Formula	Symmetry	Case	Functional	Remark	Result
gaseous ReO2F2	-	name: difluorodioxorhenium	CCSD(T)//ωB97X-D3(BJ)	not checked against measurements	ionization energy without geometry relaxation 10.03 eV; first adiabatic ionization energy 9.25 eV; vertical electron affinity 2.06 eV; adiabatic electron affinity 2.76 eV; vertical electron detachment energy of the anion 3.49 eV
H-precovered 4H-SiC(0001) surface with bilayer steps, bare only where the reaction needs open sites	-	reaction C2H4(g) → C2H4* (addition to dangling bonds; one C atom bonds to each site) at an atom of a step's edge and the lower terrace's nearest (bare C and bare Si), 2.62 nm² cell	RPBE//r2SCAN+rVV10	not checked against measurements	reactant adsorption energy (negative if bound) 0.09 eV; product energy referenced to the separated reactants -2.84 eV
gaseous RuCpH(CO)2⁺	-	doublet, cation of: dicarbonyl(cyclopentadienyl)hydridoruthenium	ωB97X-D3(BJ)	-	charge on the Ru atom from Hirshfeld population analysis (HPA) 0.41 e; Hirshfeld charge on the Cp ligand 0.37 e; Hirshfeld partial charge on the terminal hydrogen bound to the central ruthenium -0.01 e; charge per CO ligand (Hirshfeld) 0.11 e; net Hirshfeld spin population at the Ru site 0.62; cyclopentadienyl ligand spin population from Hirshfeld analysis 0.21
baddeleyite-type hafnium oxide	-	Al$_\text{Hf}$-Al$_\text{Hf}$ associate, charge 0, atom: Al with 6 O at 1.83 to 2.20 Å, part of the defect	PBEsol ΔSCF on r2SCAN geometries	such values missed their lab check, which had only other elements	Al 2p XPS chemical shift vs. Al on the Hf site (q = -1) -0.41 eV
clean Ru(0001)	-	reaction HfCp(NMe2)3 → C11H22HfN3* + H* (by C-H scission; HfCp(NMe2)3 = (cyclopentadienyl)tris(dimethylamido)hafnium) at a full inhibitor layer of hexanethiol (bound by HexSH → C6H13S* + ½ H2; 5.7 per nm²), less one molecule per cell,, 1.57 nm² cell, gas at 10 Pa	transition-state theory on rev-vdW-DF2//r2SCAN+rVV10	not checked against measurements; from a constrained structure, not a true saddle; with estimated vibrations	Arrhenius activation energy of the surface reaction starting from the adsorbed state at 250 °C 5.09 eV; log k (base 10, k in s⁻¹) for the surface reaction from the adsorbed state at 250 °C -40.7; log10 of the reactive sticking probability at 250 °C -54.7
GaAl7N8	Cm	Hf on Ga's site, an ordered alloy	DD-RSH-CAM	spin-orbit coupling matters here, and is left out; less sure for a partly filled d or f shell; a lower state may be missing; this method missed its lab check	(0/1+) thermodynamic transition level above the valence band edge 5.42 eV; (0/1+) thermodynamic transition level below the conduction band edge 0.57 eV
Si$_{0.75}$Ge$_{0.25}$(001)/SiO$_2$ interface with Si$_{0.75}$Ge$_{0.25}$ pseudomorphically strained to Si	-	Si dangling bond (backed by two Si and one Ge, a centre of the Pb family) near the interface, 0.9 Å into the Si0.75Ge0.25 from interface 1, total charge 0, reaction: Si• + NH3 → Si-NH2 + H	RPBE	one path at one site in one model; the bonds that change differ from those named; the released atom ends up bonded, not free; may include a change elsewhere in the stack; the products have a lower arrangement; not checked against measurements	reverse reaction barrier 0.40 eV
nitrogen substituting for oxygen in amorphous indium zinc oxide with In:Zn = 1:3	-	at an O site originally bonded to Zn at 1.95 Å, Zn at 2.00 Å, Zn at 2.03 Å, In at 2.05 Å	DD-PBE0	a learned potential made the glass; not checked against measurements, and a related check on crystals missed; a single hole may be bound too weakly; one site in one model	(0/1+) thermodynamic transition level below the conduction band edge 0.81 eV; (1−/0) thermodynamic transition level below the conduction band edge 1.29 eV; (0/1+) thermodynamic transition level above the valence band edge 1.87 eV; (1−/0) thermodynamic transition level above the valence band edge 1.38 eV
gas-phase electron-impact dissociative ionization BF(NH$_2$)$_2$ + e⁻ → NH$_2$⁺ + BF(NH$_2$) + 2e⁻	-	-	B2GP-PLYP-D3(BJ)//ωB97X-D3(BJ)	not checked against measurements	thermochemical onset at 0 K 16.58 eV
pristine (010) facet of Pnma NiSi (smallest lattice constant b)	-	C atom (bonded to H, N and 2 C; one of 2 alike) of intact adsorbed SiH3(NiPr2), coverage 0.89 per nm²	PBEsol ΔSCF on r2SCAN+rVV10 geometries	its lab check passed, but had no case like this; the thin slab distorts; the surface is metastable, as it has a lower form	E$_B$(C 1s) (E$_F$ = 0, calibrated to one experimental line) 286.23 eV
ZrO$_2$ with the monoclinic P21/c structure and dual cation substitution by Ga (6.25%) and Nb (6.25%)	-	stress-free, one quasi-random Zr28Ga2Nb2O64 cell	r2SCAN+rVV10	-	direction-averaged clamped-strain static permittivity 20.7; lowest principal static κ at fixed strain 16.8; intermediate principal component of the static permittivity tensor (clamped) 21.8; highest principal static relative permittivity at constant strain 23.4
RuSi	Pm-3m	free-standing 0.76 nm thick (111) film, 9 atomic layers, both faces Si-terminated	PBEsol on rescaled r2SCAN geometries	-	g(E$_F$), electronic density of states per atom at the Fermi level 0.424 states/(eV atom)